Task: estimate the r²SCAN+rVV10 result for SiMe3(NMe2) adsorbed on α-cristobalite SiO2(101) with 4.9 Cl per nm² (coverage 0.61 per nm², intact).
Answer: total Bader charge summed over the adsorbate atoms, net of nuclear charge 0.01 e and vacuum-level change caused by the adsorbate -0.05 eV

Q: What does r²SCAN molecular dynamics give for one impact of a neutral 50 eV Ar atom on pristine monoclinic HfO2(-111) (tilted 55° from normal incidence, impact parameter 1.49 Å relative to O 0.6 Å under the top and 0.70 Å relative to Hf 0.9 Å under the top, 0 K, depth referenced to the highest host atom (negative above)) (remark: one trajectory, not a mean)?
A: The projectile depth after 105.8 fs is -3.40 angstrom.

Task: estimate the LAK on r²SCAN geometries result for an H atom (neighbours Zn at 1.60 Å (which has 3 O); nearest O at 2.89 and 2.90 Å) at an O vacancy with one H 2.8 Å away (charge -1; as H on metal; the missing O was bonded to 2 Ga and 2 Zn; the metals nearest to the vacant site are Ga at 1.5 Å, Ga at 1.6 Å, Zn at 2.5 Å, Zn at 2.8 Å and Ga at 3.6 Å) in amorphous InGaZnO4 with a low mass density of 5.24 g cm⁻³ (remark: such values missed their lab check, which had only other elements; a learned potential made the glass; metals trap two of the electrons, and in HSE06 such forms are almost never as stable as charge +1).
Answer: C_Q(²H) 0.062 MHz and quadrupole asymmetry parameter η 0.06

Q: What does DD-PBE0 on HSE06 geometries give for Zr on Al's site next to Zr on Al's site in alpha-Al2O3 (R-3c) (charge +1, spin 1/2, about D3 symmetry, nucleus: O with 4 Al at 1.84 to 1.97 Å, 4.32 Å from the atom with the most spin, mean of 6 alike)?
A: The ¹⁷O isotropic hyperfine coupling constant is -0.90 MHz, the axial component of the ¹⁷O hyperfine tensor, (A∥ − A_iso)/2 is -0.16 MHz, the electric quadrupole interaction constant eQV_zz/h of O-17 is 2.19 MHz and the Voronoi spin population of the atom is 0.001 electrons.